First-principles data

Hf_Zn-H complex near the a-Al2O3/a-InGaZn4O7 interface, depth in a-InGaZn4O7 = 2.3 Å, relative to interface 1 / HISS (remark: one site in one model; a metastable level in HSE06; the same calculation in HSE06 missed its lab check) / transition level above valence band of amorphous InGaZn4O7 (+2/+1): 2.28 eV